DFT results

compound  space group  theory  result  expt.
BaRhBi  Pnma  DFT-r2SCAN  density 9.18 g/cm^3; ΔE vs. competing phases 168 meV/atom; cohesive energy of the solid 3.81 eV/atom; density of states at the Fermi energy 0.65 per eV per atom  -
InGd₃O₆  R3̄  DFT-HSE06  theoretical direct gap E_g^dir 5.20 eV; theoretical band-gap energy (incl. SOC) 4.96 eV  -
V₂Ta₃B₆  Cmmm  the bands' velocities (r2SCAN, with PBEsol's spin-orbit correction)  intraband plasma energy at the r2SCAN level 4.44 eV  -
As₄S₄  C2/c  r2SCAN+rVV10  density 3.54 g/cm^3; ΔE vs. competing phases -8 meV/atom; cohesive energy of the solid 3.23 eV/atom  As4S4 (monoclinic): density 3.5 g/cm³ (298 K)